DFT results

crystal; space group; functional; energy of mixing from Na2TiTeO6 and Li2TiTeO6 in the R3 structure [meV/atom]
NaLiTiTeO6; No. 146; RPA@r²SCAN; 8.868